one Mg adatom at the triangular-microfaceted B step of the Au(111) surface
functional: transition-state theory on PBEsol with r2SCAN+rVV10's prefactor
remark: the same calculation in r2SCAN+rVV10 missed its lab check on barriers
terrace site-to-site jump frequency per path at 25 °C: 6.2e+10 s⁻¹

Al7BN8 (Cm), Ce on Al's site, an ordered alloy, on the 4b site with 4 N neighbours at a mean 1.90 Å, with the pure elements as reservoirs
functional: HSE06
remark: a hybrid suits this metal reservoir poorly; not checked against measurements
ΔH_f (E_F = E_VBM + E_g/2): 1.66 eV
q minimizing the formation energy E_f(q) at E_F = E_g/2 above the VBM: 1 e
E_f(q = +2, E_F = E_VBM): -1.13 eV
E_f(q = +1, E_F = E_VBM): -0.86 eV
E_f(q = 0, E_F = E_VBM): 1.81 eV
E_f(q = -1, E_F = E_VBM): 6.25 eV